r²SCAN run on tetragonal Mn₂Fe₅Co in I4mm (remark: doubtful) finished: formation enthalpy = 0.0 eV per atom
r²SCAN run on CsYbCoS3 in Cmcm, neutral S vacancy (next to 2 Co), 36-atom cell, from the pure elements (remark: doubtful: it includes the strain energy of another functional's geometry) finished: energy of formation = 1.4 eV
optPBE-vdW run on LaCuO3 in R-3c, Y substituting for La, 1 in 8 (remark: doubtful: it includes the strain energy of another functional's geometry) finished: substitution energy E_sub = 0.4 eV
GGA-PBEsol run on rhombohedral Ru₂RhCoAl₄ in R3m, (112̄0) face, 10.4 Å film finished: DOS near E_F (about ±0.2 eV) = 0.711 states/eV per atom
PET-OMAD-S (machine-learned potential) run on tetragonal PdAu₄ in I4/m finished: bulk modulus K = 172 GPa
r²SCAN run on trigonal RbKCd₂As₂ in P3̄m1 finished: cell volume per atom = 31 Å^3/atom
SevenNet-l3i5 (machine-learned potential) run on triclinic Pd₄Au₇ in P1̄ finished: lowest zone-centre optic mode frequency (negative when imaginary) = 49.43 cm⁻¹
GGA-PBEsol run on orthorhombic MoCoNi₂Si₅ in Imm2, (010) face, 5.7 Å film finished: electron work function = 4.7 eV
HISS run on rhombohedral Ti₄SnTe₈ in R3̄m, neutral C interstitial, 26-atom cell finished: theoretical highest occupied to lowest unoccupied eigenvalue gap = 0.000 eV
PET-OMat-S (machine-learned potential) run on tetragonal Sc₅Co₄Cu in P4/mmm finished: formation enthalpy = -0.4 eV per atom
LC-ωPBE run on tetragonal LiCa₂NTe in P4/mmm, Co replacing Li, 1 in 6 (remark: doubtful: the moment doesn't fit the electron count, so bands are partly filled on this k-mesh) finished: theoretical highest occupied to lowest unoccupied eigenvalue gap = 0.000 eV, M_tot per cell = 2.25 μ_B, maximum site-projected spin moment = 2.053 μ_B
rev-vdW-DF2 run on tetragonal ScV₂ in I4/mmm, (101) face, 9.0 Å film finished: electron work function = 3.8 eV
HSE run on monoclinic Ca₃Co₄Ga₂ in C2/m, (010) face, 6.1 Å film finished: DOS near E_F (about ±0.2 eV) = 0.232 states/eV per atom, spin polarization near the Fermi level = 84.04 %, maximum site-projected spin moment = 1.854 μ_B
GGA-PBEsol run on ScHfMn4 in F-43m finished: unit-cell parameter a = 6.861 Å
BEEF-vdW run on monoclinic Pd₅Al₂ in C2/c, (001) face, 3.6 Å film (remark: doubtful) finished: DOS near E_F (about ±0.2 eV) = 0.359 states/eV per atom
r2SCAN-L run on tetragonal Ti₅Fe₄Ga in P4/mmm finished: DOS near E_F (about ±0.2 eV) = 0.575 states/eV per atom
DFT-LDA run on rhombohedral Pb₂O₃ in R3̄, (112̄0) face, 5.8 Å film (remark: doubtful: it includes the strain energy of another functional's geometry) finished: specific surface energy = 0.8 J m⁻²
GGA-PBEsol run on tetragonal Cr₃Rh₄ in I4/mmm, (100) face, 3.9 Å film finished: specific surface energy = 2.9 J m⁻²
r²SCAN run on tetragonal LuFe₂Si₂ in I4/mmm, (100) face, 5.8 Å film (remark: doubtful) finished: specific surface energy = 2.1 J m⁻²
HSE run on monoclinic Y₄GeBi₂Te in P2/m, neutral Bi-on-Te antisite, 32-atom cell, from the pure elements (remark: doubtful: it includes the strain energy of another functional's geometry) finished: energy of formation = 1.4 eV
PBEsol+DMFT run on orthorhombic TaNb₃O₈ in Immm, (001) face, 3.5 Å film finished: maximum PM-phase persistent d-shell moment = 0.950 μ_B, largest instantaneous d-shell magnetic moment = 1.707 μ_B, quasiparticle mass enhancement = 1.604
GGA-PBEsol run on monoclinic Cd₄HgSeTe₄ in Cm, (010) face, 4.5 Å film finished: CBM depth below vacuum = 3.5 eV
r2SCAN+rVV10 run on Zn3CoF8 in C2/m (remark: doubtful: it includes the strain energy of another functional's geometry) finished: formation enthalpy = -2.5 eV per atom
GGA-PBEsol run on tetragonal CaBiO₂I in I4mm, (100) face, 8.0 Å film finished: specific surface energy = 0.6 J m⁻²